| formula | space group | theory | layer strain when freed [%] | layer spacing in the crystal [Å] | shortest contact between layers [Å] |
|---|---|---|---|---|---|
| Sr2CuZn | No. 160 | r2SCAN+rVV10 | 0.5 | 7.87 | 4.50 |
| Cd(OH)Cl | No. 186 | r2SCAN+rVV10 | -0.8 | 5.04 | 2.65 |